Q: What does r2SCAN+rVV10 give for MoCl5 adsorbed on a full inhibitor layer of 1,3-dimethylimidazol-2-ylidene (bound by IMe → C5H7N2* + ½ H2; 3.4 per nm²), less one molecule per cell, on bare TiN(100) slab (1.78 nm² cell) (remark: its electronic state is in doubt)?
A: The d(Cl_ads–Ti_surf), shortest is 2.42 Å, the height of the precursor Mo atom above the topmost heavy atom of the undisturbed layer is -2.3 Å and the Q_Bader(adsorbate) is -1.71 e.